{"compound": "Rb3K3Hg3Te2Se", "space_group": "#44", "method": "PBEsol", "remark": "without LO-TO splitting", "highest Γ-point phonon frequency [1/cm]": 115}
{"compound": "CaSc2TiO6", "space_group": "#148", "method": "PBEsol", "theoretical VBM–CBM gap [eV]": 3.57}